r²SCAN gives Y3NiRu [Pmmn] an unscreened plasma frequency of 2.70 eV, a v_F,rms of 2.89 ×10⁵ m/s, a product of electrical resistivity ρ and carrier mean free path λ of 20.6 ×10⁻¹⁶ Ω m², a ħω_p,min of 2.43 eV, a maximum plasma energy ħω_p of 2.86 eV and a ρλ product along the best axis of 18.3 ×10⁻¹⁶ Ω m².